Computed values

crystal & symmetry & functional & cohesive energy E$_c$ [eV per atom] \\
\hline
AlBiSe$_3$ & R3m & AFQMC & 3.459 \\
RbSTl & P3m1 & AFQMC & 2.868 \\
BMgN$_2$Na & I$\bar{4}$m2 & AFQMC & 4.475 \\
Al$_2$O$_5$SSi$_2$ & Cm & AFQMC & 5.930 \\
Sr2TeBr2 & P-3m1 & AFQMC & 3.969 \\
O$_6$PbSSr & P312 & AFQMC & 4.181 \\
AgB$_2$LiSe$_4$ & I$\bar{4}$ & AFQMC & 3.804 \\
BaBeHSb & P3m1 & AFQMC & 3.418 \\
KNa2As & Immm & AFQMC & 1.991 \\
BrCa$_2$H$_3$ & P$\bar{3}$m1 & AFQMC & 3.065 \\
HLiSe & Ama2 & AFQMC & 2.966 \\
3R β-CCuNS & - & AFQMC & 4.622 \\
Cl$_3$Cs & R$\bar{3}$m & AFQMC & 2.421 \\
RbSeTl & R3m & AFQMC & 2.736 \\
CsHS & P21/m & AFQMC & 2.993 \\
Ca$_2$F$_2$S & I4/mmm & AFQMC & 5.096 \\